formula & space group & method & first-step weight loss due to O$_2$ release [%] \\
\hline
rhombohedral YBiB$_2$O$_6$ & R$\bar{3}$, no. 148 & r2SCAN & 2.3 \\
monoclinic SnZrO$_4$ & P2/c, no. 13 & r2SCAN & 11.7 \\